Relaxed structures from a DFT study of interstitial H near the interface of Al2O3 on In-terminated InP(001)

They can include metastable forms and reference structures, such as a clean host or a free molecule. Learned potentials proposed many of the starting structures, and made any amorphous part.

A periodic cell (Al58H3In56O98P48, net moment 1 μB), relaxed in r2SCAN:
263
Lattice="11.8136 0 0 0 11.8136 0 0.3338 0.4991 31.6408" pbc="T T T"
O 7.945 10.868 0.015
In 9.068 3.022 0.204
In 11.51 6.271 0.171
In 2.747 3.384 0.265
In 6.12 0.038 0.379
In 9.064 9.354 0.873
In 2.926 9.099 0.984
H 6.682 7.315 1.154
P 4.445 4.856 1.62
P 7.394 1.802 1.705
P 10.29 4.669 1.736
P 1.511 1.747 1.789
P 1.321 7.453 1.856
P 10.702 10.896 1.9
P 4.527 10.702 1.994
P 7.475 7.894 2.182
In 5.84 3.328 3.126
In 8.952 0.369 3.235
In 11.843 3.23 3.218
In 2.998 6.13 3.28
In 8.861 6.077 3.32
In 0.039 9.159 3.337
In 2.949 0.39 3.361
In 5.888 9.265 3.585
P 10.345 7.639 4.748
P 4.508 1.829 4.752
P 10.361 1.834 4.776
P 1.501 4.68 4.754
P 7.335 4.664 4.756
P 4.378 7.664 4.828
P 1.549 10.616 4.805
P 7.507 10.741 4.829
In 11.835 0.3 6.211
In 2.989 3.24 6.241
In 5.921 6.191 6.24
In 11.855 6.189 6.221
In 8.913 9.144 6.247
In 5.965 0.362 6.266
In 8.866 3.259 6.253
In 2.971 9.165 6.325
P 1.514 1.754 7.705
P 4.458 4.713 7.722
P 10.368 4.728 7.709
P 1.49 7.66 7.74
P 7.412 7.674 7.701
P 10.387 10.624 7.71
P 4.493 10.654 7.725
P 7.431 1.794 7.77
In 2.989 0.29 9.195
In 8.912 0.275 9.195
In 11.846 3.232 9.173
In 5.939 3.266 9.216
In 2.986 6.183 9.188
In 8.902 6.209 9.178
In 5.947 9.149 9.19
In 11.834 9.145 9.201
P 10.397 1.744 10.667
P 4.465 1.769 10.667
P 1.494 4.723 10.653
P 7.438 4.74 10.666
P 4.486 7.638 10.655
P 10.381 7.654 10.679
P 1.498 10.625 10.661
P 7.437 10.605 10.664
In 5.979 0.303 12.116
In 2.972 3.25 12.11
In 8.929 3.253 12.107
In 2.958 9.095 12.076
In 8.897 9.118 12.142
In 11.847 0.263 12.179
In 5.975 6.196 12.168
In 11.849 6.174 12.17
P 4.465 10.57 13.476
P 1.494 1.811 13.603
P 7.463 1.798 13.575
P 4.476 4.689 13.592
P 10.396 4.672 13.65
P 1.512 7.668 13.634
P 10.342 10.584 13.638
P 7.492 7.62 13.665
In 3.029 0.27 14.904
In 5.982 9.2 14.976
In 8.912 0.333 15.083
In 5.937 3.203 15.071
In 2.994 6.145 15.056
In 11.761 9.051 15.128
In 11.835 3.213 15.191
In 8.946 6.097 15.185
P 4.644 1.482 16.434
P 4.611 7.604 16.439
P 1.415 10.754 16.365
P 7.286 10.783 16.473
P 7.426 4.583 16.641
P 1.566 4.715 16.594
P 10.408 1.665 16.675
P 10.495 7.461 16.745
In 2.968 9.13 17.442
In 8.82 9.128 17.542
In 3.042 2.937 17.633
In 6.315 6.44 17.955
In 0.325 0.416 18.185
In 8.838 3.002 18.181
O 1.489 7.95 18.346
In 6.042 0.346 18.445
In 0.47 6.163 18.462
O 7.295 8.111 18.593
O 1.51 2.016 18.756
O 7.785 1.388 19.128
O 4.436 3.293 19.133
H 9.589 4.096 19.292
O 2.652 10.144 19.304
O 8.608 10.233 19.366
O 4.299 0.654 19.726
O 3.356 5.963 19.652
Al 1.295 8.987 19.738
O 5.611 10.223 19.802
O 0.691 4.576 19.893
Al 7.122 9.287 19.919
Al 4.58 4.797 19.977
O 6.053 5.804 19.951
O 11.393 9.314 19.978
O 11.536 11.758 20.109
Al 1.099 2.894 20.214
Al 10.089 10.642 20.324
Al 3.961 10.82 20.311
O 11.709 6.918 20.615
Al 4.353 2.202 20.714
Al 7.944 1.381 20.938
O 11.379 2.442 20.957
O 6.226 2.134 21.097
Al 3.059 6.774 21.131
O 2.241 8.294 21.083
O 2.572 2.897 21.203
O 9.509 0.424 21.33
Al 0.421 5.465 21.382
O 7.133 8.21 21.374
Al 6.173 6.688 21.524
Al 10.938 8.313 21.486
O 4.729 3.979 21.562
O 9.545 9.537 21.617
O 8.502 3.028 21.673
Al 11.343 0.79 21.811
O 3.171 10.597 21.979
Al 10.231 3.227 22.094
Al 6.661 3.636 22.097
O 2.085 5.611 22.122
O 4.511 6.871 22.128
O 7.269 11.897 22.096
O 4.243 1.129 22.303
O 10.898 4.85 22.379
O 1.225 0.857 22.521
O 6.882 5.4 22.527
Al 3.037 4.031 22.568
O 9.834 7.354 22.61
Al 2.135 9.212 22.616
Al 8.44 8.536 22.67
O 0.314 9.027 22.663
Al 5.919 1.021 22.765
Al 8.913 11.463 22.989
Al 2.835 12.084 22.968
O 10.807 11.434 23.233
O 10.956 2.222 23.376
O 6.446 2.63 23.543
Al 10.214 5.987 23.623
O 1.58 3.676 23.74
O 2.853 8.051 23.777
Al 1.029 1.983 23.935
O 4.117 4.691 23.854
O 8.497 9.94 23.861
Al 3.788 6.51 23.964
O 7.576 7.655 24.001
Al 11.74 10.181 23.979
O 8.755 1.088 24.105
Al 7.187 5.967 24.223
O 1.759 10.29 24.227
O 8.895 5.133 24.384
O 2.767 1.187 24.509
O 6.087 12.191 24.537
O 11.693 6.308 24.572
Al 7.253 1.691 24.774
Al 1.153 5.049 24.854
O 5.285 6.782 24.854
Al 10.265 1.545 25.016
Al 2.376 8.932 25.242
Al 8.141 8.893 25.282
O 12.045 1.343 25.369
Al 5.015 4.484 25.36
O 6.757 4.694 25.382
O 2.592 5.894 25.384
O 10.967 9.495 25.403
O 6.326 9.503 25.565
O 9.421 7.511 25.723
Al 8.502 4.05 25.81
O 10.186 3.233 25.883
Al 11.347 7.707 25.855
Al 3.657 1.336 26.032
Al 6.023 11.178 25.997
O 4.603 2.887 26.099
Al 5.377 8.105 26.051
O 7.774 2.433 26.233
O 1.013 4.22 26.427
O 1.226 8.255 26.365
O 3.707 8.711 26.352
O 9.708 12.174 26.385
O 4.521 11.744 26.705
O 8.564 9.637 26.895
Al 10.242 10.44 26.887
Al 0.718 0.909 26.973
O 4.51 5.245 26.998
Al 2.603 5.03 27.133
Al 11.368 3.532 27.192
O 11.091 6.492 27.186
Al 9.326 6.568 27.209
O 6.572 7.38 27.206
O 12.032 11.108 27.231
O 2.362 1.383 27.276
O 6.891 12.006 27.344
O 8.709 4.935 27.358
Al 8.427 1.127 27.475
Al 2.571 8.03 27.736
Al 4.827 3.561 27.857
O 11.514 1.944 27.995
O 1.907 6.363 28.107
Al 5.586 6.227 28.22
Al 7.637 8.754 28.24
O 3.079 3.727 28.334
O 10.786 9.366 28.437
O 4.149 7.468 28.488
Al 5.352 12.087 28.493
O 4.875 1.998 28.606
O 8.834 2.495 28.643
O 6.255 4.487 28.556
Al 12.064 6.083 28.561
O 8.833 7.379 28.639
O 6.076 9.587 28.632
Al 8.006 4.047 28.767
O 11.65 4.375 28.781
O 1.956 9.471 28.845
Al 0.358 10.35 28.795
Al 3.048 1.869 28.903
O 9.187 11.94 28.905
Al 10.484 1.28 29.329
O 3.665 11.878 29.3
Al 5.149 8.445 29.565
Al 9.979 8.325 29.68
O 11.439 7.055 29.816
O 8.431 9.428 29.774
O 6.097 6.957 29.876
Al 3.002 10.437 29.942
Al 8.012 11.107 29.921
O 11.694 11.731 29.866
O 6.434 11.967 29.97
O 1.747 2.134 30.12
Al 0.558 3.462 30.144
O 8.309 4.584 30.423
O 10.909 2.452 30.713
O 4.139 9.291 30.697
H 4.286 3.159 30.863
O 1.236 4.736 31.168
In 6.855 5.824 31.439
O 2.084 10.825 31.388
O 10.322 8.392 31.45
In 0.825 0.662 31.62

A periodic cell (Al58H3In56O98P48, charge +1), relaxed in r2SCAN:
263
Lattice="11.8136 0 0 0 11.8136 0 0.3338 0.4991 31.6408" pbc="T T T"
In 0.576 0.089 0.097
In 8.963 3.032 0.088
In 2.757 3.306 0.214
In 11.493 6.283 0.171
O 7.921 10.87 0.178
In 6.449 5.646 0.252
In 6.057 0.022 0.47
In 2.988 9.019 0.986
In 8.95 9.234 0.969
P 4.478 4.721 1.621
P 7.412 1.787 1.694
P 10.263 4.624 1.671
P 1.571 1.709 1.822
P 1.362 7.39 1.837
P 7.348 7.499 1.851
P 10.684 10.784 1.873
P 4.552 10.6 2.053
In 8.98 0.319 3.199
In 11.818 3.19 3.173
In 5.915 3.254 3.194
In 3.04 6.082 3.277
In 8.889 6.075 3.3
In 0.081 9.103 3.327
In 2.987 0.315 3.4
In 5.985 8.995 3.432
P 1.533 4.599 4.699
P 10.396 7.58 4.73
P 7.529 10.584 4.694
P 4.549 1.76 4.761
P 10.378 1.776 4.75
P 7.396 4.636 4.763
P 4.422 7.581 4.815
P 1.566 10.556 4.808
In 6.02 0.222 6.198
In 11.849 0.249 6.205
In 3.009 3.178 6.233
In 0.087 6.116 6.196
In 8.945 9.086 6.213
In 8.898 3.196 6.252
In 5.953 6.12 6.257
In 3.01 9.101 6.306
P 1.531 1.699 7.691
P 7.449 1.697 7.717
P 4.473 4.649 7.713
P 10.404 4.671 7.689
P 1.522 7.598 7.713
P 7.443 7.628 7.683
P 4.526 10.589 7.702
P 10.399 10.569 7.689
In 3.016 0.234 9.174
In 8.931 0.219 9.185
In 5.963 3.181 9.182
In 11.869 3.18 9.171
In 3.009 6.13 9.184
In 8.931 6.157 9.16
In 5.974 9.093 9.184
In 11.857 9.088 9.175
P 1.512 4.678 10.646
P 7.452 4.679 10.627
P 4.504 7.591 10.645
P 1.515 10.575 10.635
P 4.48 1.717 10.65
P 10.409 1.696 10.654
P 10.4 7.608 10.661
P 7.452 10.56 10.655
In 5.992 0.259 12.109
In 2.991 3.205 12.101
In 8.938 3.211 12.094
In 5.996 6.139 12.147
In 2.972 9.053 12.064
In 8.915 9.072 12.13
In 11.866 0.218 12.163
In 11.865 6.134 12.162
P 4.47 10.535 13.468
P 1.502 1.776 13.592
P 7.465 1.766 13.567
P 10.399 4.639 13.636
P 4.488 4.65 13.584
P 1.522 7.634 13.626
P 7.5 7.578 13.648
P 10.353 10.547 13.623
In 3.038 0.24 14.897
In 3.007 6.114 15.046
In 5.99 9.163 14.963
In 8.915 0.294 15.064
In 5.944 3.17 15.073
In 11.768 9.02 15.12
In 11.838 3.184 15.178
In 8.955 6.068 15.174
P 4.631 1.464 16.447
P 4.612 7.579 16.438
P 1.419 10.731 16.356
P 7.277 10.764 16.46
P 7.43 4.565 16.639
P 1.565 4.694 16.585
P 10.395 1.643 16.662
P 10.491 7.444 16.741
In 2.976 9.116 17.443
In 8.811 9.114 17.532
In 3.03 2.922 17.648
In 6.323 6.423 17.954
In 0.324 0.411 18.156
In 8.827 2.978 18.173
O 1.486 7.951 18.348
In 6.025 0.338 18.446
In 0.475 6.16 18.442
O 7.292 8.1 18.598
O 1.478 2.02 18.771
O 4.418 3.304 19.148
O 7.733 1.408 19.159
H 9.573 4.032 19.323
O 2.643 10.156 19.297
O 8.578 10.249 19.345
O 3.303 5.963 19.653
Al 1.282 9.002 19.727
O 4.295 0.674 19.767
O 5.595 10.236 19.797
O 0.629 4.583 19.897
Al 7.103 9.29 19.905
Al 4.545 4.818 19.98
O 6.02 5.821 19.96
O 11.385 9.343 19.963
O 11.495 11.787 20.085
Al 1.061 2.909 20.22
Al 10.056 10.655 20.3
Al 3.942 10.836 20.313
O 11.685 6.945 20.611
Al 4.328 2.229 20.735
Al 7.904 1.425 20.963
O 11.359 2.462 21.023
Al 3.011 6.787 21.126
O 2.223 8.323 21.084
O 6.196 2.184 21.156
O 2.537 2.919 21.203
O 9.474 0.457 21.332
Al 0.366 5.488 21.378
O 7.099 8.236 21.382
Al 6.132 6.717 21.526
Al 10.923 8.338 21.474
O 4.686 4.018 21.576
O 9.528 9.544 21.582
O 8.467 3.064 21.729
Al 11.33 0.777 21.763
O 3.141 10.641 21.984
Al 10.2 3.254 22.143
Al 6.634 3.693 22.129
O 2.031 5.633 22.125
O 4.463 6.874 22.118
O 7.248 11.981 22.168
O 4.207 1.189 22.354
O 10.851 4.891 22.402
O 1.184 0.899 22.545
Al 2.991 4.06 22.556
O 6.847 5.455 22.566
O 9.814 7.394 22.618
Al 2.122 9.241 22.615
Al 8.426 8.58 22.656
O 0.298 9.063 22.653
Al 5.881 1.092 22.817
Al 8.904 11.549 23.01
Al 2.798 12.121 22.988
O 10.8 11.482 23.206
O 10.906 2.341 23.488
O 6.384 2.727 23.616
Al 10.156 6.026 23.638
O 1.551 3.708 23.745
O 2.848 8.094 23.781
O 8.513 10.005 23.836
Al 0.95 2.036 23.942
O 4.074 4.703 23.866
Al 3.764 6.532 23.97
O 7.593 7.732 24.027
Al 11.729 10.223 23.953
O 8.755 1.134 24.175
O 1.739 10.309 24.242
Al 7.1 6.067 24.266
O 8.842 5.237 24.483
O 6.075 0.463 24.603
O 2.726 1.168 24.557
O 11.619 6.367 24.606
Al 7.255 1.765 24.808
Al 1.091 5.107 24.818
O 5.296 6.912 24.754
Al 10.218 1.68 25.119
Al 5.021 4.289 25.264
O 2.514 5.971 25.336
Al 2.351 8.941 25.252
Al 8.164 8.989 25.261
O 12.008 1.45 25.424
O 6.691 4.771 25.429
O 10.959 9.574 25.397
O 6.364 9.608 25.573
O 9.382 7.642 25.813
Al 8.435 4.17 25.924
Al 11.303 7.769 25.89
Al 5.397 8.208 25.948
O 10.127 3.35 26.028
Al 3.647 1.275 26.057
O 4.615 2.801 26.121
Al 6.073 11.269 26.066
O 7.753 2.528 26.258
O 0.973 4.276 26.409
O 1.198 8.305 26.404
O 3.704 8.684 26.375
O 9.704 0.516 26.52
O 4.411 5.199 26.822
O 8.59 9.825 26.848
Al 10.278 10.569 26.844
O 4.546 11.739 26.78
Al 0.732 0.973 26.983
Al 2.545 5.043 27.064
O 6.489 7.41 27.145
Al 11.38 3.591 27.247
O 11.018 6.55 27.235
O 12.055 11.167 27.223
O 2.377 1.373 27.32
Al 9.249 6.679 27.272
O 6.921 12.099 27.433
O 8.543 5.097 27.48
Al 8.385 1.343 27.624
Al 2.592 8.033 27.746
Al 4.75 3.582 27.85
Al 5.429 6.228 27.916
O 11.55 1.997 28.054
O 1.912 6.387 28.084
Al 7.716 9.086 28.215
O 3.02 3.754 28.301
O 10.803 9.421 28.394
O 6.034 4.68 28.604
Al 12.062 6.139 28.56
O 4.207 7.4 28.583
O 6.073 9.668 28.551
Al 5.382 12.148 28.561
O 4.865 2.055 28.655
O 8.726 7.554 28.694
Al 0.434 10.326 28.738
O 8.383 2.719 28.802
O 11.66 4.434 28.821
O 2.024 9.473 28.839
Al 3.045 1.881 28.943
Al 7.758 4.302 28.934
O 9.239 12.225 29.084
Al 10.754 1.19 29.439
O 3.689 11.913 29.36
Al 5.22 8.516 29.51
H 7.316 7.284 29.694
Al 10.013 8.445 29.687
O 8.507 9.665 29.733
O 11.456 7.134 29.805
O 11.858 11.665 29.89
Al 3.045 10.451 29.968
O 6.452 12.007 30.048
O 6.401 7.248 30.078
Al 8.102 11.317 30.07
O 1.741 2.147 30.154
Al 0.57 3.496 30.175
O 8.032 4.882 30.64
O 10.919 2.483 30.712
O 4.202 9.295 30.668
H 4.298 3.092 30.822
O 1.28 4.752 31.185
O 10.328 8.443 31.435
O 2.148 10.773 31.432

A periodic cell (Al58H3In56O98P48, charge +1), relaxed in r2SCAN:
263
Lattice="11.8136 0 0 0 11.8136 0 0.3338 0.4991 31.6408" pbc="T T T"
In 6.443 5.722 0.005
O 7.864 10.605 0.017
In 0.543 0.091 0.078
In 8.973 3.031 0.213
In 2.817 3.212 0.247
In 11.763 6.064 0.301
In 6.099 11.75 0.417
In 2.99 9.047 1.001
In 9.009 9.162 0.989
P 4.55 4.698 1.55
P 7.437 1.673 1.707
P 1.57 1.658 1.838
P 10.302 4.587 1.753
P 7.358 7.439 1.785
P 1.44 7.38 1.912
P 10.681 10.764 1.888
P 4.586 10.598 2.065
In 5.927 3.207 3.142
In 0.038 3.135 3.229
In 8.997 0.262 3.256
In 3.13 6.011 3.262
In 8.871 6.057 3.296
In 0.074 9.079 3.344
In 3.008 0.286 3.414
In 6.018 8.947 3.386
P 1.576 4.576 4.704
P 7.403 4.582 4.744
P 10.392 7.547 4.734
P 7.529 10.528 4.711
P 4.568 1.744 4.76
P 10.398 1.73 4.786
P 4.47 7.542 4.804
P 1.585 10.52 4.813
In 6.027 0.193 6.193
In 11.878 0.207 6.226
In 3.034 3.151 6.242
In 0.107 6.087 6.184
In 5.983 6.079 6.25
In 8.957 9.051 6.229
In 8.908 3.17 6.255
In 3.04 9.056 6.29
P 1.553 1.674 7.7
P 7.459 1.667 7.716
P 4.495 4.626 7.72
P 10.421 4.646 7.686
P 1.54 7.57 7.706
P 7.458 7.59 7.692
P 10.414 10.537 7.7
P 4.536 10.557 7.699
In 3.035 0.205 9.175
In 8.945 0.197 9.185
In 5.981 3.155 9.182
In 11.885 3.157 9.168
In 3.025 6.108 9.181
In 8.953 6.129 9.163
In 5.988 9.067 9.179
In 11.879 9.059 9.175
P 1.524 4.659 10.645
P 7.466 4.658 10.63
P 4.514 7.573 10.646
P 1.528 10.554 10.638
P 4.496 1.694 10.652
P 10.421 1.678 10.654
P 10.417 7.587 10.663
P 7.463 10.538 10.654
In 6.008 0.241 12.108
In 3.006 3.188 12.094
In 8.953 3.193 12.094
In 6.009 6.123 12.142
In 2.986 9.037 12.065
In 8.929 9.055 12.125
In 11.879 0.201 12.16
In 11.882 6.117 12.161
P 4.482 10.522 13.469
P 1.516 1.762 13.588
P 7.477 1.752 13.568
P 4.496 4.64 13.581
P 10.409 4.628 13.634
P 1.531 7.624 13.628
P 7.509 7.568 13.646
P 10.364 10.533 13.622
In 3.05 12.04 14.894
In 3.018 6.105 15.043
In 6 9.152 14.962
In 8.928 0.281 15.062
In 5.955 3.163 15.065
In 11.781 9.014 15.121
In 11.852 3.175 15.166
In 8.966 6.061 15.168
P 4.636 1.466 16.443
P 4.616 7.575 16.44
P 1.428 10.727 16.36
P 7.283 10.758 16.46
P 7.436 4.566 16.632
P 1.561 4.698 16.58
P 10.415 1.634 16.651
P 10.493 7.441 16.744
In 2.981 9.111 17.451
In 8.817 9.114 17.538
In 3.025 2.925 17.627
In 6.335 6.429 17.946
In 8.855 2.99 18.144
In 0.339 0.415 18.16
In 6.033 0.35 18.434
In 0.467 6.166 18.44
O 1.485 7.955 18.361
O 7.293 8.106 18.608
O 1.494 2.023 18.782
O 7.765 1.41 19.12
O 4.397 3.333 19.134
H 9.619 4.051 19.278
O 2.641 10.168 19.301
O 8.584 10.252 19.353
O 4.293 0.69 19.748
O 3.324 6.012 19.656
Al 1.278 9.016 19.732
O 5.591 10.245 19.806
O 0.66 4.599 19.901
Al 7.101 9.305 19.907
Al 4.543 4.842 19.969
O 6.031 5.829 19.956
O 11.376 9.337 19.971
O 11.513 11.777 20.087
Al 1.077 2.921 20.226
Al 10.065 10.651 20.303
Al 3.939 10.856 20.312
O 11.683 6.948 20.631
Al 4.329 2.257 20.705
Al 7.936 1.439 20.919
O 11.367 2.469 21.009
O 6.212 2.203 21.091
Al 3.027 6.828 21.129
O 2.219 8.353 21.097
O 2.547 2.946 21.223
O 9.494 0.458 21.32
Al 0.402 5.499 21.386
O 7.102 8.247 21.388
Al 6.139 6.728 21.516
Al 10.919 8.336 21.488
O 4.709 4.041 21.56
O 9.525 9.542 21.594
O 8.492 3.082 21.671
Al 11.331 0.782 21.757
O 3.132 10.676 21.996
Al 10.215 3.268 22.125
Al 6.646 3.717 22.075
O 2.064 5.662 22.13
O 4.483 6.933 22.127
O 7.263 11.985 22.104
O 4.224 1.221 22.314
O 10.883 4.899 22.402
O 1.17 0.917 22.531
O 6.88 5.475 22.545
Al 3.017 4.084 22.583
Al 2.103 9.276 22.626
Al 5.911 1.134 22.725
O 9.815 7.397 22.669
Al 8.414 8.578 22.656
O 0.282 9.067 22.662
Al 2.803 0.38 22.952
Al 8.896 11.546 22.991
O 10.785 11.48 23.218
O 10.908 2.356 23.479
O 6.445 2.733 23.53
Al 10.197 6.005 23.653
O 1.547 3.741 23.767
O 4.11 4.764 23.849
O 2.808 8.097 23.782
O 8.462 10.001 23.832
Al 0.951 2.054 23.945
Al 3.756 6.568 23.933
Al 11.698 10.213 23.97
O 8.755 1.143 24.146
O 7.58 7.729 24.063
Al 7.2 6.02 24.243
O 1.697 10.314 24.262
O 6.084 0.481 24.479
O 2.693 1.286 24.5
O 8.874 5.197 24.468
Al 7.256 1.797 24.744
O 11.622 6.343 24.682
O 5.253 6.854 24.847
Al 1.114 5.094 24.892
Al 10.213 1.679 25.096
Al 2.296 8.941 25.256
Al 8.276 8.935 25.259
O 11.991 1.448 25.424
Al 4.97 4.628 25.391
O 6.722 4.8 25.447
O 2.569 5.927 25.382
O 10.908 9.537 25.406
O 6.318 9.624 25.802
O 9.367 7.571 25.901
Al 5.886 11.352 25.904
Al 3.558 1.501 26.028
O 10.1 3.337 26.037
Al 8.424 4.162 25.963
Al 11.289 7.738 25.955
O 4.512 3.034 26.102
Al 5.309 8.14 26.058
O 7.689 2.48 26.263
O 3.646 8.717 26.344
O 1.162 8.301 26.419
O 9.684 0.503 26.481
O 0.964 4.296 26.489
O 4.436 11.91 26.624
O 8.613 9.819 26.783
Al 10.249 10.573 26.855
Al 0.67 0.973 27.006
O 4.482 5.36 27.034
Al 2.62 5.068 27.129
O 2.292 1.487 27.297
Al 11.35 3.565 27.276
O 6.448 7.606 27.333
O 11.995 11.157 27.252
O 6.915 11.83 27.349
O 11.011 6.621 27.391
Al 9.224 6.722 27.434
O 8.561 5.1 27.528
Al 8.348 1.239 27.566
Al 7.047 9.735 27.665
Al 2.577 8.084 27.776
Al 4.796 3.612 27.896
O 11.455 1.967 28.069
O 1.944 6.4 28.078
Al 5.501 6.357 28.329
O 3.061 3.784 28.376
O 5.382 10.047 28.384
O 4.846 1.985 28.532
O 10.79 9.409 28.537
Al 5.202 11.986 28.533
Al 0.335 6.056 28.577
O 4.117 7.572 28.595
O 8.505 2.618 28.744
O 6.107 4.615 28.682
Al 0.392 10.386 28.808
Al 3.02 1.92 28.932
O 11.644 4.395 28.862
O 1.966 9.512 28.863
Al 7.825 4.202 28.962
O 8.985 7.43 29.047
O 9.157 12.032 29.018
H 8.315 8.219 29.183
O 7.679 9.518 29.317
O 3.531 11.963 29.345
Al 10.576 1.201 29.443
Al 5.219 8.652 29.509
Al 10.456 8.179 29.756
O 11.788 7.021 29.942
O 6.093 7.13 29.946
Al 7.939 11.128 29.939
O 11.755 11.721 29.916
Al 3.019 10.458 29.979
O 6.384 12.02 29.99
O 1.71 2.146 30.159
Al 0.526 3.451 30.224
O 10.853 2.467 30.742
O 8.089 4.779 30.652
O 4.233 9.4 30.736
H 4.29 2.928 30.82
O 1.303 4.677 31.243
O 10.455 8.454 31.446
O 2.092 10.754 31.442
